K$_{2}$Na$_{4}$Sr$_{12}$O$_{15}$ (space group I4/mmm) was studied in r2SCAN+rVV10, where its magnetic moment equals 0.00 μB/atom.
Bi$_{3}$Sb$_{2}$Br$_{5}$F$_{10}$ (space group C2/m) was studied in r2SCAN+rVV10, where its magnetic moment equals 0.00 μB/atom.
VMoO$_{5}$ (vanadyl molybdate) (space group P4/n) was studied in r2SCAN+U+rVV10, where its magnetic moment equals 0.00 μB/atom.
Ni$_{12}$GaB$_{5}$ (space group Immm) was studied in r²SCAN, where its magnetic moment equals 0.00 μB/atom.
Within r²SCAN, YGe (space group Cmcm) is found to have a magnetic moment of 0.04 μB/atom.
Ba3Sr2(O2)4F2 (space group C2/m) was studied in r²SCAN, where its magnetic moment equals 0.00 μB/atom.
Nb$_{2}$Co$_{2}$Sn (space group P4/mbm) was studied in r²SCAN, where its magnetic moment equals 0.00 μB/atom.
TlAgI2 (space group I4/mcm) was studied in r²SCAN, where its magnetic moment equals 0.00 μB/atom.
Sc$_{3}$WRe$_{5}$ (space group Imma) was studied in r²SCAN, where its magnetic moment equals 0.00 μB/atom.
Within PBEsol, Hf$_{3}$Tl$_{2}$GaB$_{3}$ (space group P321) is found to have a magnetic moment of 0.00 μB/atom.
lyonsite-type Li$_{2}$Ni$_{2}$Mo$_{3}$O$_{12}$ was studied in r2SCAN+U, where its magnetic moment equals 0.00 μB/atom.
ZnSc2O4 (space group Fd-3m) was studied in r2SCAN0, where its magnetic moment equals 0.00 μB/atom.